the aqueous oxidation of the Si-Si bond of SiHF-Si on an edge of a ten-atom cage cut from silicon and capped with H, as on a (100) face (a cluster model of silicon) by ClO⁻ (3 further explicit waters, etchant at 1 mol/L, multistep oxidation) was studied in ωB97M-V/SMD//B3LYP-D4 (remark: this method missed its lab check), where its G(reactant complex) − G(separated reactants) at 25 °C equals 27.0 kJ mol⁻¹, its G(TS1) − G(separated reactants) for Si–O formation at 25 °C equals 36.7 kJ mol⁻¹, its ΔG(INT) vs. separated reactants (adduct, 25 °C) equals -10.3 kJ mol⁻¹, its Gibbs energy of the second transition state relative to the separated reactants (Si-O forms, Si-Si breaks and O-Cl breaks, 25 °C) equals 21.3 kJ/mol and its ΔG of the product complex vs. separated reactants (25 °C) equals -464.5 kJ mol⁻¹.
Ca$_{\mathrm{Sn}}$ in rutile tin(IV) oxide (charge 0, spin 1, about C2v symmetry, nucleus: Sn with 6 O at 2.00 to 2.09 Å, 3.67 Å from the atom with the most spin, mean of 4 alike) was studied in r2SCAN on HSE06 geometries, where its ∫(ρ↑ − ρ↓) dV over the atom's Voronoi cell equals -0.001 electrons.
a shorted capacitor of polar (Pca21) Hf0.5Zr0.5O2 (001) between Ti-ended TiN(111) electrodes (8 cation planes thick, ordered alloy, at +1% biaxial strain, rock-salt TiN strained to fit the film, abrupt single-domain model, polarization counted from cubic fluorite) was studied in spin-polarized r2SCAN+rVV10 on geometries relaxed without spin (remark: the same calculation in HSE06 missed its lab check), where its electron barrier Φ$_e$ at the interface with negative bound polarization charge equals 0.76 eV, its n-type Schottky barrier with polarisation pointing towards the interface equals 0.69 eV, its hole barrier Φ$_h$ at the interface with negative bound polarization charge equals 3.85 eV and its depth of the valence-band maximum below the electrode Fermi level (P toward the interface) equals 3.92 eV.
the first TS of acid hydrolysis of the In–P bond of In(OH)$_2$(H$_2$O)–PH$_2$ (InP cluster model) with H$_3$O⁺ in aqueous solution (4 further explicit waters, etchant at 1 mol/L, hydrolysis; at this point: H transfer) was studied in B3LYP-D4/C-PCM, where its In–P distance to the leaving group equals 2.528 angstrom and its absolute value of the imaginary frequency equals 1100 1/cm.
oxygen vacancy in 1:1:1 amorphous In-Ga-Mg oxide (In:Ga:Mg cation ratio) was studied in HISS (remark: a learned potential made the glass; not checked against measurements), where its σ of the lowest one-hop vacancy barrier over sites, charge +2 equals 0.37 eV.
The reaction Sn* + 4 F* + 3 HI(g) → Sn vacancy + SnFI3(g) + 3 HF(g) at a top Sn atom (originally bonded to 6 F) on SnF$_4$ (001) surface (1.65 nm² surface cell) was studied in rev-vdW-DF2//r2SCAN+rVV10 (remark: r2SCAN+rVV10 missed its lab check on which materials etch), where its overall ΔE per removed atom equals 1.29 eV.
Within PBEsol ΔSCF on r2SCAN+rVV10 geometries, a Hf atom (bonded to 4 O, and to 2 Cu of the surface) of intact adsorbed Hf(OtBu)4 on clean Cu(111) (surface coverage 0.67 nm⁻²) (remark: its lab check passed, but had no case like this; its calibration, in a metal, may not carry over; less sure for a transition metal in a compound) is found to have a BE(Hf 4f7/2) relative to the Fermi edge with single-line experimental calibration of 15.68 eV.
The N$_{\mathrm{O}}$–Y$_{\mathrm{Zr}}$ pair in monoclinic zirconium(IV) oxide (P2$_1$/c) (charge +3, spin 1/2, on the O site with 3 Zr at a mean 2.09 Å, about C1 symmetry, nucleus: Zr with 7 O at 2.02 to 2.31 Å and 1 N at 2.62 Å, 2.62 Å from the atom with the most spin) was studied in PBEsol on HSE06 geometries, where its ⁹¹Zr nuclear quadrupole coupling constant (NQCC) equals 49.6 MHz and its ∫(ρ↑ − ρ↓) dV over the atom's Voronoi cell equals 0.004 electrons.